InTaSeS (P3m1) by DFT (PBEsol) -> e-ph-limited resistivity at 300 K, minimised over current direction 50.20 μΩ cm, electrical resistivity anisotropy ratio (max/min) 1.02, resistivity due to phonon scattering at 77 K, calculated with Ziman's formula 10.66 μΩ cm, phonon-limited TCR at 300 K 0.35 % per K, Drude scattering time τ at 300 K 8.1 fs, plasma frequency (PBEsol) 3.44 eV
Na2O (Fm-3m) by r2SCAN+rVV10 -> static k value 6.3; vs measured: static permittivity = 15 (at 450 MHz)
B-V2O5 (C2/c) by r2SCAN meta-GGA -> calculated density 4.23 g/cc, formation energy ΔE_cp relative to the most competing phases 49 meV per atom, energy of cohesion 5.79 eV/atom; vs measured: V2O5 (Pmmn): cohesive energy = 5.56 eV per atom; V2O5 (orthorhombic, Pmmn): density = 3.352 g/cm³ (298 K)
Sr2PbSe3 (I4/mmm) by r2SCAN+rVV10 -> E_f -1.81 eV/atom
LiFeSi (P21/m) by r2SCAN meta-GGA -> E_f -0.13 eV/atom
double perovskite K2NaGaF6 by HSE06 hybrid DFT -> calculated E_g (direct) 8.71 eV
rock salt LuS (Fm-3m) by r2SCAN meta-GGA -> plasma energy ħω_p (r2SCAN) 7.39 eV, r2SCAN square-wire resistivity ρ (w = 8 nm, T = 300 K) 34.3 μΩ cm, electrical resistivity due to phonon scattering at 77 K, calculated with Ziman's formula and the r2SCAN functional 5.65 μΩ cm, phonon-limited (1/ρ)(dρ/dT) at T = 300 K from r2SCAN 0.35 % per K, Drude relaxation time at 300 K (r2SCAN) 3.4 fs, resistivity anisotropy ρ_max/ρ_min (r2SCAN) 1
NaNi2O4 (Pm) by r2SCAN meta-GGA -> E_f -1.23 eV/atom
Cs2AgGeCl5 (Cm) by r2SCAN meta-GGA -> magnetic moment per atom 0.00 μ_B/atom
K2HgSiSe4 (I-42m) by PET-OMAD, quasi-harmonic to first order (on a structure that the potential relaxed and DFT didn't) -> orientationally averaged coefficient of linear thermal expansion α at 300 K from a machine-learned interatomic potential 30.2 ×10⁻⁶ K⁻¹, average Grüneisen parameter at 300 K from a machine-learning potential 1.34, linear thermal expansion coefficient along the a axis at 300 K from a machine-learning potential 42.3 ×10⁻⁶ K⁻¹, b-axis CTE at 300 K (ML potential) 42.3 ×10⁻⁶ K⁻¹, MLIP-predicted c-axis CTE at 300 K 6.0 ×10⁻⁶ K⁻¹
ordered Ba0.5Sr0.5As (P63/mmc) by r2SCAN+rVV10 -> E_f -1.29 eV/atom
ZnPtTeO6 (P321) by r2SCAN meta-GGA -> atomic volume 11.1 Å3/atom
RbNbWO6 (P41) by r2SCAN meta-GGA -> atomic volume 15.7 Å3/atom
Ba8HfSn7O24 (I4/mmm), start: r²SCAN by GW (G₀W₀@r2SCAN) -> calculated energy gap 3.69 eV
RaBeCl4 (I41/a) by r2SCAN+rVV10 -> atomic volume 26.4 Å3/atom
SrGeS2 (C2/m), temperature: 300 by Boltzmann equation in PET-MAD (on a structure that the potential relaxed and DFT didn't) -> mean LTC at 300 K (phonon Boltzmann equation, machine-learned force field) 3.60 W/mK, largest principal value of the lattice thermal conductivity tensor at 300 K (machine learning interatomic potential, phonon BTE) 5.20 W/mK, Boltzmann-transport lattice thermal conductivity κ_l along the poorest-conducting direction at 300 K from a machine-learned force field 2.00 W/mK, κ_ph anisotropy ratio (max/min, 300 K, MLFF + BTE) 2.63, Tr(κ_L)/3 of the isotope-pure crystal at 300 K from the phonon Boltzmann equation with an ML interatomic potential 3.60 W/mK, mean ratio of phonon linewidth to phonon frequency at 300 K from the Boltzmann equation with MLIP force constants 2.0 %
Sr5Mg6Hg4P10 (C2/m) by r2SCAN meta-GGA -> atomic volume 23.4 Å3/atom
Sr3Ca3P2N2 (R32) by DFT (PBEsol) -> E_f -0.99 eV/atom
CdSb2Se (P63/mmc) by r2SCAN+rVV10 -> E_f -0.20 eV/atom
ZrTiSe2S4 (Pm) by r2SCAN+rVV10 -> average electron effective mass 0.30 mₑ
Na2CdF4 (I-42d) by r2SCAN, of the electrons alone, at long wavelengths -> refraction index 1.498, n_max − n_min 0.024
Tl2PoO3 (Pnma) by r2SCAN+rVV10 -> E_f -0.91 eV/atom
Li3BN2 (P42/mnm) by r2SCAN meta-GGA -> electron density-of-states effective mass 1.74 mₑ, minimum directional electron effective mass 0.59 mₑ, m*_e along the heaviest axis 0.86 mₑ, splitting between the lowest and next conduction bands at the conduction band minimum 0.34 eV, valence-band DOS effective mass 5.35 mₑ, m_h* along the lightest direction 0.99 mₑ
TaO(PO4) (Imm2) by r2SCAN, for one domain at 0 K -> absolute value of the piezoelectric charge constant d_33 along the c axis 32.2 pC/N
Mg3Cu2Sn3 (Imm2), compare: mixture by DFT (PBEsol) -> PBEsol equilibrium volume 21.28 Å3/atom, energy of formation ΔE_f (GGA-PBEsol) -0.124 eV/atom
RhZn2 (Cmcm) by r2SCAN meta-GGA -> atomic volume 13.4 Å3/atom
CuGeSiP3 (Cc) by r2SCAN+rVV10 -> electron density-of-states effective mass 0.90 mₑ, minimum directional electron effective mass 0.18 mₑ, m*_e along the heaviest axis 3.55 mₑ, splitting between the lowest and next conduction bands at the conduction band minimum 0.70 eV, valence-band DOS effective mass 1.52 mₑ, m_h* along the lightest direction 0.18 mₑ
hexagonal YPdAl (P-62m), element: Pd by r2SCAN, initial state alone -> mean initial-state Pd 3d5/2 core-level binding energy 336.15 eV, maximum Pd 3d5/2 BE difference between sites (initial-state estimate) 0.16 eV
ordered PtGa0.5Al1.5 (Immm) by r2SCAN+rVV10 -> solar absorption efficiency of a flat surface 38 %, ⟨σ_abs⟩/V over the 400–700 nm band for a small sphere in H₂O 23.3 μm² per μm³
Zr6MoSb2 (P-62m) by DFT (PBEsol) -> atomic volume 21.3 Å3/atom
La2NiGeP (P63/mmc) by r2SCAN meta-GGA -> atomic volume 23.9 Å3/atom
BaMgTl3 (I-4m2), wavelength: 250, thickness: 10 by PBEsol, for the best-conducting or the mean polarisation (remark: above a zero of ε1 at 0.82 eV that is too damped to count) -> lowest plasmon excitation energy (polarization-averaged or polarized along the best-conducting direction) 9.51 eV